compound	symmetry	case	method	remark	result
BiSb3Se4Te2	-	Br substituting for Te (next to 1 Bi and 5 Sb) in a sheet, 1 in 4	DFT (r2SCAN)	doubtful	net spin moment of the cell 0.333 μB; largest spin moment on one atom 0.031 μB
SrPd4Si2(0 0 1) surface	P42/mnm	9.4 Å thin film	mTASK	doubtful	density of states within about 0.2 eV of the Fermi level 0.516 states/eV per atom
AgGaP2S6	C2	2D sheet, 2 ML	rVV10	-	electron effective mass 0.32 electron masses
Ta8VMo	Cm	-	DFT (r2SCAN)	-	density of states within about 0.4 eV of the Fermi level 1.197 states/eV per atom; energy of mixing from V9Mo and Ta9Mo in the C2/m structure 15.64 meV/atom
LaPdP	P63/mmc	Ag incorporated on the Pd sublattice (AgPd), 1 in every 8 substituted	DFT (r2SCAN)	-	substitution energy 1.6 eV
Co2Ni2Cu(10-10) surface	P-3m1	8.5 Å thin film	optPBE-vdW	-	density of states within about 0.2 eV of the Fermi level 1.094 states/eV per atom; spin polarisation near the Fermi level -68.26 %; largest spin moment on one atom 1.869 μB
Mg15Bi	P-6m2	-	SCAN	-	density of states within about 0.4 eV of the Fermi level 0.416 states/eV per atom
MoCr(0 1 0) surface	Cmmm	6.4 Å thin film	TASK	doubtful	magnetic moment 0.4 μB per atom
HgSnBi2(11-20) surface	R-3m	4.4 Å thin film	optB86b-vdW	-	density of states within about 0.2 eV of the Fermi level 0.183 states/eV per atom
SrCe2Au6Ge6	Fmmm	-	DFT-PBEsol	-	magnetic moment 0.1 μB per atom
NbNi3	P63/mmc	-	DFT-PBEsol	-	density of states within about 0.2 eV of the Fermi level 0.559 states/eV per atom
MgAg2GeSe4	I-4	-	DFT (LDA)	doubtful: the gap is so narrow that the bands may be inverted	hole mass (harmonic mean over directions) 0.128 m_e
YRh6Si4	P-6m2	neutral Rh monovacancy (VRh) (4-fold site), supercell of 33 atoms	AM05	-	density of states within about 0.4 eV of the Fermi level 0.377 states/eV per atom
Al5Si(10-10) surface	P-62m	12.7 Å thin film	DFT (r2SCAN)	-	work function 4.3 eV
Sr2ZnO2I2	I4/mmm	2D sheet, 2 ML	EV93	-	electron affinity 3.0 eV
Y2PTe	R-3m	-	DFT (r2SCAN)	-	formation energy -1.8 eV per atom
TiIrGe	P-62c	Sb incorporated on the Ge sublattice (SbGe), 1 in every 12 substituted	hybrid DFT (HSE06)	-	substitution energy 0.5 eV
CsCl-type LiTl(1 1 0) surface	-	7.2 Å thin film	DFT-PBEsol	-	density of states within about 0.2 eV of the Fermi level 0.466 states/eV per atom
BeZnS2	I-42d	neutral Be monovacancy (VBe), supercell of 32 atoms	r2SCAN+rVV10	doubtful: the moment doesn't fit the electron count, so bands are partly filled on this k-mesh	computed widest gap near the Fermi level 3.187 eV; computed gap between filled and empty levels 0.000 eV
Ti4Ru	R-3m	(11-20) surface, 6.6 Å film	vdW-DF	-	density of states within about 0.2 eV of the Fermi level 1.577 states/eV per atom
Nb6Mn5Ru	Immm	-	DFT-PBEsol	-	bulk modulus 243 GPa
Mg4ZrAg5	P4/mmm	-	HSE12s	-	computed band gap 0.0 eV
RuAl2	Fddd	Ag substituting for Ru, 1 in 8	DFT (r2SCAN)	-	lattice constant a 4.732 Å; lattice constant b 8.036 Å; lattice constant c 8.863 Å; mean distance from the doped site to its 10 nearest neighbours 2.710 Å; change in volume per atom 2.191 %
Mg2ZnCd2O5	Cm	-	r2SCAN+D4	doubtful: it includes the strain energy of another functional's geometry	energy of mixing from Mg2Zn3O5 and Mg2Cd3O5 in the Imm2 structure 3.827 meV/atom
WPt2Ni2	C2/m	(110) surface, 9.5 Å film	r2SCAN+rVV10	doubtful: it includes the strain energy of another functional's geometry	surface energy 3.1 J/m²
BaSrSnGeN4	I-4	-	hybrid DFT (HSE06)	-	electron effective mass 0.29 electron masses
Y3Cu9ZnGa5	C2/m	near configuration	PET-OMat-S (machine-learned potential)	-	interaction energy of the pair (negative for attraction) 0.010 eV
ZrTi2GeO8	Cmm2	-	hybrid DFT (HSE06)	-	computed band gap 3.3 eV
enargite Cu3AsS4	-	Fe incorporated on the As sublattice (FeAs), 1 in every 4 substituted	DFT (r2SCAN)	-	substitution energy -0.9 eV
CsNbP2O8	C2/m	neutral Cu in an interstitial position (Cu_i), 36-atom cell, chemical potentials of the pure elements	PET-OMat-S (machine-learned potential)	-	formation energy 1.1 eV
CsKNaP(10-10) surface	P-3m1	4.5 Å thin film	PET-OMat-S (machine-learned potential)	-	surface energy 0.2 J/m²
Nb3Ni2(1 1 0) surface	I4/mmm	6.8 Å thin film	DFT (r2SCAN)	-	computed band gap 0.0 eV